First-principles data

crystal & symmetry & theory & result \\
\hline
Ga$_{10}$Si$_2$O$_{19}$ & Cmc2$_1$ & r2SCAN shifted to the HSE06 gap & refractive index n$_a$ at 589 nm 1.77; refractive index n$_b$ at 589 nm 1.76; n (E ∥ c, λ = 589 nm) 1.77 \\
Pr$_2$ZrS$_5$ & Pnma & r2SCAN shifted to the HSE06 gap & refractive index n$_a$ at 589 nm 3.03; refractive index n$_b$ at 589 nm 3.17; n (E ∥ c, λ = 589 nm) 3.01 \\
YPoBr & Pmmn & r2SCAN+rVV10 shifted to the HSE06 gap & refractive index n$_a$ at 589 nm 2.88; refractive index n$_b$ at 589 nm 3.26; n (E ∥ c, λ = 589 nm) 2.51 \\
Ag$_2$MnSnTe$_4$ & Pmn2$_1$ & r2SCAN+rVV10 shifted to the HSE06 gap & refractive index n$_a$ at 589 nm 3.18; refractive index n$_b$ at 589 nm 3.15; n (E ∥ c, λ = 589 nm) 3.40 \\
MgMn4Ta4Nb4O24 & P1 & r2SCAN+U shifted to the HSE06 gap & n at 589 nm along the indicatrix axis 35° from the crystallographic c axis 2.29; refractive index at 589 nm for light polarized at 41° to b 2.32; refractive index at 589 nm for light polarized at 21° to a 2.54 \\
Li2UAt6 & P-31m & r2SCAN+rVV10 shifted to the HSE06 gap & ordinary index n$_o$ at 589 nm (E ⊥ c) 2.39; n (E ∥ c, λ = 589 nm) 2.36 \\
SrCdAsI & R$\bar{3}$m & r2SCAN+rVV10 shifted to the HSE06 gap & ordinary index n$_o$ at 589 nm (E ⊥ c) 3.16; n (E ∥ c, λ = 589 nm) 2.81 \\
CaRuVO6 & P-31c & r2SCAN shifted to the HSE06 gap & ordinary index n$_o$ at 589 nm (E ⊥ c) 2.95; n (E ∥ c, λ = 589 nm) 2.38 \\
C$_{16}$H$_{14}$S$_2$ & P$\bar{1}$ & r2SCAN+rVV10 shifted to the HSE06 gap & refractive index at 589 nm for light polarized at 36° to b 1.79; n at 589 nm along the indicatrix axis 5° from the crystallographic c axis 1.81; refractive index at 589 nm for light polarized at 36° to a 1.91 \\
ZnCrTi(PO$_4$)$_3$ & R3c & r2SCAN+U shifted to the HSE06 gap & ordinary index n$_o$ at 589 nm (E ⊥ c) 1.82; n (E ∥ c, λ = 589 nm) 1.85 \\
FeNF$_2$ & C2/m & r2SCAN+U+rVV10 shifted to the HSE06 gap & refractive index at 589 nm for light polarized at 12° to a 1.40; refractive index n$_b$ at 589 nm 1.43; n at 589 nm along the indicatrix axis 14° from the crystallographic c axis 1.52 \\
K$_5$PdO$_2$I & P4/mmm & r2SCAN+rVV10 shifted to the HSE06 gap & ordinary index n$_o$ at 589 nm (E ⊥ c) 2.16; n (E ∥ c, λ = 589 nm) 1.91 \\
ordered BiSI$_{0.5}$Cl$_{0.5}$ & Pmm2 & r2SCAN+rVV10 shifted to the HSE06 gap & refractive index n$_a$ at 589 nm 3.24; refractive index n$_b$ at 589 nm 5.12; n (E ∥ c, λ = 589 nm) 3.04 \\
Cs$_3$AsCl$_6$ & P2$_1$/c & r2SCAN+rVV10 shifted to the HSE06 gap & refractive index at 589 nm for light polarized at 15° to a 1.86; n at 589 nm along the indicatrix axis 19° from the crystallographic c axis 1.87; refractive index n$_b$ at 589 nm 1.87 \\
SbP$_3$O$_9$ & Cc & r2SCAN shifted to the HSE06 gap & refractive index n$_b$ at 589 nm 1.64; refractive index at 589 nm for light polarized nearly perpendicular to the ab plane 1.66; refractive index at 589 nm for light polarized at 8° to a 1.69 \\
RbTcO$_3$ & P$\bar{1}$ & r2SCAN shifted to the HSE06 gap & refractive index at 589 nm for light polarized at 41° to b 1.81; n at 589 nm along the indicatrix axis 21° from the crystallographic c axis 2.03; refractive index at 589 nm for light polarized at 24° to a 2.64 \\
C6H22B10Ge2 & P2/c & r2SCAN+rVV10 shifted to the HSE06 gap & 589 nm index of refraction with vibration direction approximately normal to (100) 1.81; refractive index n$_b$ at 589 nm 1.82; n at 589 nm along the indicatrix axis 7° from the crystallographic c axis 1.83 \\
KAlSiS4 & I-4 & r2SCAN+rVV10 shifted to the HSE06 gap & ordinary index n$_o$ at 589 nm (E ⊥ c) 2.11; n (E ∥ c, λ = 589 nm) 2.00 \\
C15H17ClN2 & P-1 & r2SCAN+rVV10 shifted to the HSE06 gap & n at 589 nm along the indicatrix axis 16° from the crystallographic c axis 1.63; refractive index at 589 nm for light polarized at 31° to b 1.80; refractive index at 589 nm for light polarized at 48° to a 1.85 \\
Ba$_2$CaCuSb$_2$F$_{14}$ & C2/c & r2SCAN shifted to the HSE06 gap & n at 589 nm along the indicatrix axis 40° from the crystallographic c axis 1.59; refractive index n$_b$ at 589 nm 1.59; refractive index at 589 nm for light polarized at 44° to a 1.60 \\
CsKAs$_2$P & Fmmm & r2SCAN+rVV10 shifted to the HSE06 gap & refractive index n$_a$ at 589 nm 2.37; refractive index n$_b$ at 589 nm 2.08; n (E ∥ c, λ = 589 nm) 0.93 \\
TlSi3BO8 & P-1 & r2SCAN shifted to the HSE06 gap & n at 589 nm along the indicatrix axis 30° from the crystallographic c axis 1.69; refractive index at 589 nm for light polarized at 46° to b 1.70; refractive index at 589 nm for light polarized at 37° to a 1.71 \\
Cs3HoY2Se6 & C2/m & r2SCAN+rVV10 shifted to the HSE06 gap & refractive index at 589 nm normal to the ab plane 2.35; refractive index n$_a$ at 589 nm 2.44; refractive index n$_b$ at 589 nm 2.44 \\
WGaSr$_2$O$_6$ & P2$_1$/c & r2SCAN+U shifted to the HSE06 gap & refractive index at 589 nm normal to the ab plane 1.49; refractive index n$_a$ at 589 nm 1.84; refractive index n$_b$ at 589 nm 1.87 \\
AgCuBr4 & C2/c & r2SCAN+rVV10 shifted to the HSE06 gap & refractive index at 589 nm for light polarized at 6° to a 0.80; RI (λ = 589 nm, close to the ac-plane normal) 1.58; refractive index at 589 nm for light polarized nearly perpendicular to the ab plane 1.85 \\
Rb2BaCdAs2 & Pmc21 & r2SCAN+rVV10 shifted to the HSE06 gap & refractive index n$_a$ at 589 nm 3.66; refractive index n$_b$ at 589 nm 3.31; n (E ∥ c, λ = 589 nm) 3.50 \\
AcBi$_2$O$_4$Br & P4/mmm & r2SCAN shifted to the HSE06 gap & ordinary index n$_o$ at 589 nm (E ⊥ c) 2.44; n (E ∥ c, λ = 589 nm) 2.23 \\
ordered Ge$_{0.4375}$Si$_{0.5625}$ & P1 & r2SCAN shifted to the HSE06 gap & n at 589 nm along the indicatrix axis 15° from the crystallographic c axis 4.08; refractive index at 589 nm for light polarized at 32° to a 4.10; refractive index at 589 nm for light polarized at 29° to b 4.10 \\
C28H22N4 & P-1 & r2SCAN+rVV10 shifted to the HSE06 gap & n at 589 nm along the indicatrix axis 50° from the crystallographic c axis 1.64; refractive index at 589 nm for light polarized at 22° to b 2.17; n at 589 nm along the indicatrix axis 49° from the crystallographic c axis 2.44 \\
CsRbAgAs & P2$_1$/m & r2SCAN+rVV10 shifted to the HSE06 gap & refractive index at 589 nm for light polarized at 36° to a 2.62; n at 589 nm along the indicatrix axis 52° from the crystallographic c axis 3.26; refractive index n$_b$ at 589 nm 3.60 \\
Na$_2$Ti(OH)$_6$ & R$\bar{3}$ & r2SCAN+rVV10 shifted to the HSE06 gap & ordinary index n$_o$ at 589 nm (E ⊥ c) 1.70; n (E ∥ c, λ = 589 nm) 1.74 \\
CaHI$_2$ & C2/m & r2SCAN+rVV10 shifted to the HSE06 gap & 589 nm index of refraction with vibration direction approximately normal to (100) 1.88; refractive index n$_b$ at 589 nm 1.92; n at 589 nm along the indicatrix axis 7° from the crystallographic c axis 1.93 \\